Task: estimate the PET-OMat-S (machine-learned potential) result for Se replacing S (Se<sub>S</sub>) (site 4 of 10) in Hf<sub>2</sub>Zr<sub>2</sub>NbS<sub>10</sub> [P3m1] (substitution level 1/30) (remark: doubtful: it includes the strain energy of another functional's geometry).
Answer: substitutional energy 0.36 eV

Q: What does HSEsol give for MgCd<sub>2</sub>Se<sub>3</sub> [P-3m1]?
A: The computed min. direct gap is 1.574 eV.